Calculated properties

tetragonal copper gallium phosphide Cu₅GaP (P4/mmm, no. 123) by r2SCAN meta-GGA => current spin polarisation (positive for majority spin) 0.00 %, minimum directional plasma frequency 6.13 eV, plasma frequency maximized over polarization directions 6.61 eV, resistivity × mean free path (ρλ) 10.3 10⁻¹⁶ Ω m², resistivity–mean free path product along the most favorable axis 9.8 10⁻¹⁶ Ω m², product of bulk resistivity and mean free path along the least favourable axis 11.5 10⁻¹⁶ Ω m²
perovskite BiInO₃ (Pna2₁, no. 33) by AMSET without the carriers' screening of phonons (r²SCAN's bands fitted to HSE06's, with spin-orbit coupling) => AMSET-calculated electron mobility μe at 900 K 1 cm²/(V s), maximum n-type power factor at 900 K (AMSET) 2.1 μW/(cm K²), n-type Seebeck coefficient S (10¹⁹ cm⁻³, 900 K, AMSET) -546 μV/K, maximum n-type thermoelectric figure of merit at 900 K for an assumed κL 0.18, AMSET electron mobility along the second-best axis at 900 K 1 cm²/(V s), electron POP scattering rate at 900 K (undoped crystal) 841.0 per ps
trigonal manganese hafnium iodide MnHfI₆ (P3̄1c, no. 163), temperature: 300 by Boltzmann equation in r²SCAN+rVV10 (remark: without scattering by spins) => average κ_lat (r2SCAN+vdW, 300 K) 0.754 W/m-K, κ_lat along the lowest-conductivity axis (T = 300 K, BTE, r²SCAN) 0.41 W/m-K, lattice thermal conductivity anisotropy ratio κ_max/κ_min at 300 K (BTE, r2SCAN) 2.29
Rb3Ga2As2 (Immm), wavelength: 1550, thickness: 10 by r2SCAN meta-GGA => a* 0.00, yellowness (b*) 1, chroma 1, total solar absorptance of a smooth, flat surface 75 %, light transmittance τv of a layer of thickness 10 nm under daylight illumination 57 %, hyperbolic window width ΔE 0.43 eV
hexagonal Br₂CeO (P6₃/mmc, no. 194) by derived from AMSET without the carriers' screening of phonons (r²SCAN's bands fitted to HSE06's, with spin-orbit coupling), and from the phonons' Boltzmann equation (r²SCAN+rVV10) => figure of merit zT at 600 K and optimal electron doping, with κl scaled from its 300 K value 0.0192
tetragonal intermetallic Ti₂ZnAl (P4/mmm, no. 123) by r2SCAN meta-GGA => formation energy from the elements -0.37 eV atom⁻¹
monoclinic S₂TeZn₃ (Cc, no. 9) by r2SCAN meta-GGA => largest eigenvalue of κ_lat (r2SCAN, phonon BTE, T = 300 K) 14.71 W/m-K
orthorhombic intermetallic Cs₃Cd₇ (Cmmm, no. 65) by r2SCAN meta-GGA => atomic volume 37.0 Å^3/atom